Computed values

| crystal | symmetry | theory | calculated band gap [eV] | measured |
|---|---|---|---|---|
| As$_2$ThZn | P3m1, No. 156 | HSE06 | 1.3 | - |
| Cl$_2$HgO$_2$Pb$_2$ | C2/m, No. 12 | HSE06 | 3.2 | - |
| CaB3O5F | P21 | r²SCAN | 5.9 | - |
| NaTlO2 | R-3m | HSE06 | 1.9 | - |
| BaHf$_2$O$_6$Pb | Fm$\bar{3}$m, No. 225 | HSE06 | 4.4 | - |
| Cl$_2$Pt$_2$Te | Ibam, No. 72 | HSE06 | 2.0 | - |
| Bi$_2$PbPo$_2$Te$_2$ | R$\bar{3}$m, No. 166 | HSE06 | 0.6 | - |
| TlLaO2 | R-3m | r2SCAN+rVV10 | 2.3 | - |
| Ba$_2$Mg$_2$O$_{12}$Sb$_2$W | C2/m, No. 12 | HSE06 | 4.3 | - |
| BaPb2Cl6 | P-62m | HSE06 | 4.2 | - |
| BiO$_8$P$_2$Y | I$\bar{4}$m2, No. 119 | HSE06 | 6.2 | - |
| damiaoite (In$_2$Pt) | - | r2SCAN+rVV10 | 0.0 | - |
| Cl$_4$INb | C2/c, No. 15 | r2SCAN+rVV10 | 1.6 | - |
| hafnium diselenide (HfSe$_2$) | R$\bar{3}$m, No. 166 | HSE06 | 1.2 | HfSe2 (phase not stated): band gap 1.13 eV (indirect, bulk) |
| BaO$_4$Sb$_2$ | P2$_1$/m, No. 11 | HSE06 | 4.1 | - |
| K3TlF6 | Pn-3 | HSE06 | 5.8 | - |
| LiSbS2 | C2/c | DD-r2SCANH with spin-orbit coupling | 1.0 | - |
| Cs$_2$GeSe$_2$Te | C2/m, No. 12 | r²SCAN | 1.6 | - |
| Ba$_3$O$_5$SSc$_2$ | P4/mmm, No. 123 | HSE06 | 3.8 | - |
| O$_4$SbSc | I4$_1$md, No. 109 | HSE06 | 3.1 | - |
| Ca3NH3 | Pm-3m | HSE06 | 2.1 | - |
| Cu$_2$HgSiTe$_4$ | P$\bar{4}$2m, No. 111 | r2SCAN+rVV10 | 0.0 | - |
| ordered Na$_{1.5}$Li$_{0.5}$TiO$_3$ | P1, No. 1 | HSE06 | 5.4 | - |
| FLaO$_3$Ti | Pnma, No. 62 | HSE06 | 5.4 | - |